Computed values

| Compound | Space group | Case | Functional | Remark | Result |
|---|---|---|---|---|---|
| Y2Ni2In | Cmmm | r2SCAN structure, axes c < a < b | r²SCAN + spin-orbit coupling + Boltzmann transport with a constant mean free path | the same calculation in r2SCAN missed its lab check; a component's sign depends on the scattering that is assumed; so anisotropic that a polycrystal's value can lie far from the mean | ordinary Hall effect (OHE) coefficient in a weak a-axis magnetic field at 295 K (negative for electrons) -2.90 ×10⁻¹⁰ m³/C; weak-field ordinary Hall coefficient at 295 K with the magnetic field along the b axis 0.318 ×10⁻¹⁰ m³/C; ordinary Hall resistivity per unit field ρ_H/B at 295 K for weak B along c (negative for electron-like conduction) 0.368 ×10⁻¹⁰ m³/C; ordinary R_H at 295 K (low-field limit, directional average, negative if electron-like) -0.738 ×10⁻¹⁰ m³/C |
| decomposition AlH₂Br* → AlHBr* + H* over Al-terminated γ-TiAl(110) | - | - | RPBE//rev-vdW-DF2 | this method puts whole depositions too far uphill; a bond is so stretched that an adsorbate may be little more than its pieces | energy change of the surface reaction, each species adsorbed on its own -0.30 eV |
| baddeleyite-type hafnia | - | Al_Hf-N_O complex, charge +3, spin 1/2, on the O site with 3 Hf at a mean 2.08 Å, about C1 symmetry, nucleus: Hf with 7 O at 2.02 to 2.38 Å, 3.36 Å from the atom with the most spin | DD-PBE0 on HSE06 geometries | the isotropic part lacks core polarization | A_iso(¹⁷⁷Hf) 6.76 MHz; axial part (A∥ − A_iso)/2 of the ¹⁷⁷Hf hyperfine tensor 0.86 MHz |
| bare bixbyite In2O3(111) | - | Cl atom (in Cl3Hf; bonded to Hf, and to In of the surface) of the adsorbed product of the step HfCl4 → HfCl3* + Cl*, coverage 0.56 per nm² | r²SCAN+rVV10 | the product may have lower forms | chlorine–hafnium bond length 2.64 Å; Cl(adsorbate)-In(surface) bond distance 2.63 Å; height relative to the topmost heavy atom of the surface before adsorption 1.5 Å |
| structurally rearranged NH₂- and NH-functionalized amorphous Si₃N₄ that has adsorbed 5.2 HF molecules per square nanometer | - | cell area 1.16 nm² | r²SCAN+rVV10 | a rebuilt layer, which a real surface needn't reach; one patch of a glass that a learned potential made | mean net atomic charge (Bader) of added F with 1 Si neighbours -0.89 e; mean F-Si bond distance for added F coordinated to 1 Si 1.609 Å |
| the reaction Ta((CH3)3CN)(N(CH3)2)(NH)* → Ta((CH3)3CN)(N(CH3)2)N* + H* on N-terminated ε-TaN(10-11) | - | - | harmonic transition-state theory on rev-vdW-DF2 | this method missed its lab check on barriers | log10 k_fwd (s⁻¹) at 200 °C 2.8; log10 k_fwd (s⁻¹) at 300 °C 4.4; log10 k_fwd (s⁻¹) at 400 °C 5.6; log10 of the reverse reaction rate per site in s⁻¹ at unit coverages and 300 °C -0.8 |
| gas-phase dissociative electron attachment e⁻ + HfF4(NMe3) → HfF3(NMe3)⁻ + F | - | - | B2GP-PLYP-D3(BJ)//ωB97X-D3(BJ) | not checked against measurements | 0 K thermochemical threshold energy 6.60 eV |
| Rh(C₂H₄)(CO)(g) dissociating to Rh(C₂H₄)(g) and CO(g) | - | - | PBE0-D3(BJ)//ωB97X-D3(BJ) | not checked against measurements | bond dissociation energy (BDE) at 0 K 1.87 eV |